Crystal & Space group & Functional & Result \\
\hline
O$_{13}$Ti$_{5}$W & P$\bar{1}$, triclinic & HSE06 & ε$_{∞}$ 5.69; wavenumber of the lowest optical phonon at the Γ point 38 cm-1; maximum zone-center phonon frequency with LO-TO splitting 1006 cm-1 \\
SrTa2O6 & C2/m & HSE06 & ε$_{∞}$ 3.43; wavenumber of the lowest optical phonon at the Γ point 106 cm-1; maximum zone-center phonon frequency with LO-TO splitting 904 cm-1 \\
LiBiF4 & I41/a & r2SCAN & ε$_{∞}$ 2.77; wavenumber of the lowest optical phonon at the Γ point 95 cm-1; maximum zone-center phonon frequency with LO-TO splitting 551 cm-1 \\
lead bromide chloride & Pnma, orthorhombic & r2SCAN & ε$_{∞}$ 5.22; wavenumber of the lowest optical phonon at the Γ point 22 cm-1; maximum zone-center phonon frequency with LO-TO splitting 203 cm-1; average frequency ω$_{avg}$ of the polar lattice vibrations 40 cm-1 \\